First-principles data

Q: What does r2SCAN meta-GGA give for In₄Sr₃Ge₄ [Immm, No. 71]?
A: The per-atom electron population of the occupied Ge(4p) states is 3.2 and the occupied Ge 4p band centre relative to EF is -2.67 eV.

Task: estimate the r2SCAN meta-GGA result for Al₃Mn₂V₃ [Immm, No. 71].
Answer: per-atom electron population of the occupied V(3d) states 4.0, occupied V 3d band centre relative to EF -1.65 eV, per-atom electron population of the occupied Mn(3d) states 5.8, occupied Mn 3d band centre relative to EF -2.55 eV, per-atom electron population of the occupied Al(3p) states 2.5 and occupied Al 3p band centre relative to EF -3.42 eV

Q: What does r2SCAN meta-GGA give for PtNi₄La [Cmmm, No. 65]?
A: The per-atom electron population of the occupied Pt(5d) states is 9.0 and the occupied Pt 5d band centre relative to EF is -3.64 eV.

Q: What does r2SCAN meta-GGA give for AlGa₂Ca [Pnma, No. 62]?
A: The per-atom electron population of the occupied Ga(4s) states is 1.1, the occupied Ga 4s band centre relative to EF is -6.51 eV, the per-atom electron population of the occupied Ga(4p) states is 2.6, the occupied Ga 4p band centre relative to EF is -2.69 eV, the per-atom electron population of the occupied Al(3p) states is 2.2 and the occupied Al 3p band centre relative to EF is -3.42 eV.

Task: estimate the r2SCAN+rVV10 result for CrVSe5 [P21/m].
Answer: per-atom electron population of the occupied Cr(3d) states 4.8, occupied Cr 3d band centre relative to EF -1.99 eV, per-atom electron population of the occupied V(3d) states 3.8, occupied V 3d band centre relative to EF -2.09 eV, per-atom electron population of the occupied Se(4p) states 4.3 and occupied Se 4p band centre relative to EF -3.18 eV

Task: estimate the r2SCAN meta-GGA result for ordered Zr₀.₂₅Ti₀.₇₅N [Cmmm, No. 65].
Answer: per-atom electron population of the occupied Zr(4d) states 2.4, occupied Zr 4d band centre relative to EF -4.75 eV, per-atom electron population of the occupied Ti(3d) states 2.5, occupied Ti 3d band centre relative to EF -3.85 eV, per-atom electron population of the occupied N(2p) states 4.2 and occupied N 2p band centre relative to EF -5.42 eV

Task: estimate the r2SCAN meta-GGA result for Al₁₂GaY₄ [Im3̄m, No. 229].
Answer: per-atom electron population of the occupied Y(4d) states 2.4, occupied Y 4d band centre relative to EF -2.42 eV, per-atom electron population of the occupied Ga(4s) states 1.0, occupied Ga 4s band centre relative to EF -7.24 eV, per-atom electron population of the occupied Ga(4p) states 2.3 and occupied Ga 4p band centre relative to EF -3.78 eV

Q: What does r2SCAN meta-GGA give for VCrCoGa [F-43m]?
A: The per-atom electron population of the occupied V(3d) states is 3.9, the occupied V 3d band centre relative to EF is -2.13 eV, the per-atom electron population of the occupied Cr(3d) states is 5.2, the occupied Cr 3d band centre relative to EF is -2.11 eV, the per-atom electron population of the occupied Co(3d) states is 7.9 and the occupied Co 3d band centre relative to EF is -2.22 eV.

Task: estimate the r2SCAN meta-GGA result for CeThN2Te [I4mm].
Answer: per-atom electron population of the occupied Ce(5d) states 1.9, occupied Ce 5d band center relative to the valence band maximum -2.95 eV, per-atom electron population of the occupied Ce(4f) states 1.0, occupied Ce 4f band center relative to the valence band maximum -1.40 eV, per-atom electron population of the occupied Th(6d) states 2.0 and occupied Th 6d band center relative to the valence band maximum -3.15 eV

Q: What does r2SCAN meta-GGA give for Al₂NdGe₂ [P3̄m1, No. 164]?
A: The per-atom electron population of the occupied Nd(5d) states is 2.2, the occupied Nd 5d band centre relative to EF is -2.86 eV, the per-atom electron population of the occupied Al(3p) states is 1.8, the occupied Al 3p band centre relative to EF is -4.97 eV, the per-atom electron population of the occupied Ge(4s) states is 1.3 and the occupied Ge 4s band centre relative to EF is -9.44 eV.

Q: What does r2SCAN meta-GGA give for Au₆CrMg [P4/mmm, No. 123]?
A: The per-atom electron population of the occupied Cr(3d) states is 5.0, the occupied Cr 3d band centre relative to EF is -1.48 eV, the per-atom electron population of the occupied Au(5d) states is 9.8 and the occupied Au 5d band centre relative to EF is -4.76 eV.

Task: estimate the r2SCAN meta-GGA result for CdK₂RbF₅ [Immm, No. 71].
Answer: per-atom electron population of the occupied Rb(4p) states 6.0, occupied Rb 4p band center relative to the valence band maximum -8.39 eV, per-atom electron population of the occupied K(3p) states 6.0, occupied K 3p band center relative to the valence band maximum -10.55 eV, per-atom electron population of the occupied Cd(4d) states 9.9 and occupied Cd 4d band center relative to the valence band maximum -4.97 eV

Task: estimate the r2SCAN meta-GGA result for Pb₂K₂Ge₂O₇ [P3̄, No. 147].
Answer: per-atom electron population of the occupied K(3p) states 6.0, occupied K 3p band center relative to the valence band maximum -11.43 eV, per-atom electron population of the occupied Pb(6s) states 1.6, occupied Pb 6s band center relative to the valence band maximum -5.29 eV, per-atom electron population of the occupied Pb(6p) states 1.2 and occupied Pb 6p band center relative to the valence band maximum -2.16 eV

Q: What does r2SCAN meta-GGA give for ordered SrPt₂In₁.₅Ga₀.₅ [P4̄m2, No. 115]?
A: The per-atom electron population of the occupied Pt(5d) states is 9.2, the occupied Pt 5d band centre relative to EF is -3.13 eV, the per-atom electron population of the occupied In(5s) states is 1.3, the occupied In 5s band centre relative to EF is -5.96 eV, the per-atom electron population of the occupied In(5p) states is 2.2 and the occupied In 5p band centre relative to EF is -3.09 eV.

Q: What does r2SCAN+rVV10 give for GdOAt [P4/nmm, No. 129]?
A: The per-atom electron population of the occupied Gd(5d) states is 1.3, the occupied Gd 5d band center relative to the valence band maximum is -3.31 eV, the per-atom electron population of the occupied Gd(4f) states is 7.1, the occupied Gd 4f band center relative to the valence band maximum is -3.98 eV, the per-atom electron population of the occupied O(2p) states is 4.8 and the occupied O 2p band center relative to the valence band maximum is -3.37 eV.

Task: estimate the r2SCAN+U result for Nb₂NiTe₂O₁₀ [P1̄, No. 2].
Answer: per-atom electron population of the occupied Te(5p) states 1.8, occupied Te 5p band center relative to the valence band maximum -4.47 eV, per-atom electron population of the occupied O(2p) states 4.9 and occupied O 2p band center relative to the valence band maximum -2.70 eV